First-principles data

bare Pt(111), one impact of a neutral 14.3 eV Xe atom, incident at 45° from the normal, on a line that passes 1.09 Å from Pt at the top and 1.00 Å from Pt at the top, slab at 0 K; r2SCAN molecular dynamics (remark: one trajectory, not a mean); maximum depth d_max of Xe below the topmost host atom (negative above it): -1.75 Å; smallest projectile–Pt internuclear distance during the collision: 1.98 Å; highest recoil energy among the slab's platinum atoms: 5.00 eV